DFT results

amorphous 4:2:3 indium-gallium-zinc oxide, In atom (bonded to 5 O; 3.85 Å from the defect) at interstitial H (charge -1; as H on metal; nearest metals In at 1.9 Å, In at 2.1 Å, In at 3.0 Å, Zn at 3.3 Å and Ga at 3.6 Å) by DFT-r2SCAN (remark: not checked against measurements; a learned potential made the glass; usually not the lowest form at this charge; without the cell's charged background, about 0.2 eV higher per unit of positive charge; with the core hole its sign may differ) -> initial-state In 1s binding-energy shift (relative to its element's mean in the defect-free film) -0.16 eV, initial-state In 1s binding-energy shift (relative to the same atom without the defect) -0.06 eV
amorphous oxide of In and Zn in the atomic ratio 1:3, In atom (bonded to 5 O; 2.36 Å from the defect) at interstitial H (charge -1; as a hydroxyl; nearest metals Zn at 2.2 Å, In at 2.4 Å, Zn at 2.5 Å, In at 2.6 Å and Zn at 2.6 Å) by DFT-r2SCAN (remark: not checked against measurements; a learned potential made the glass; it may ionize in a larger cell; metals trap two of the electrons, and in HSE06 such forms are almost never as stable as charge +1; includes a lasting rearrangement of the glass; without the cell's charged background, about 0.2 eV higher per unit of positive charge; with the core hole its sign may differ) -> initial-state In 1s binding-energy shift (relative to its element's mean in the defect-free film) -0.44 eV, initial-state In 1s binding-energy shift (relative to the same atom without the defect) 0.00 eV
amorphous oxide of In and Ga in the atomic ratio 3:1, In atom (bonded to 5 O; 3.47 Å from the defect) at interstitial H (charge -1; as H on metal; nearest metals Ga at 1.5 Å, Ga at 3.0 Å, In at 3.0 Å, Ga at 3.1 Å and Ga at 3.2 Å) by DFT-r2SCAN (remark: not checked against measurements; a learned potential made the glass; usually not the lowest form at this charge; without the cell's charged background, about 0.2 eV higher per unit of positive charge; with the core hole its sign may differ) -> initial-state In 1s binding-energy shift (relative to its element's mean in the defect-free film) -0.02 eV, initial-state In 1s binding-energy shift (relative to the same atom without the defect) -0.03 eV
amorphous In-Ga-Zn oxide (In:Ga:Zn = 5:1:3), In atom (with a share of the trapped electrons; neighbours O at 2.15, 2.16, 2.35 and 2.35 Å; nearest metal Zn at 2.96 Å; 1.63 Å from the defect) at an O vacancy holding one H (charge -1; as H on metal; the missing O was bonded to 1 Ga and 2 Zn; nearest metals In at 1.6 Å, In at 1.8 Å, Zn at 1.9 Å, Zn at 3.5 Å and In at 3.6 Å) by DFT-r2SCAN (remark: not checked against measurements; a learned potential made the glass; it may ionize in a larger cell; metals trap two of the electrons, and in HSE06 such forms are almost never as stable as charge +1; without the cell's charged background, about 0.2 eV higher per unit of positive charge; with the core hole its sign may differ) -> initial-state In 1s binding-energy shift (relative to its element's mean in the defect-free film) 0.28 eV, initial-state In 1s binding-energy shift (relative to the same atom without the defect) 0.35 eV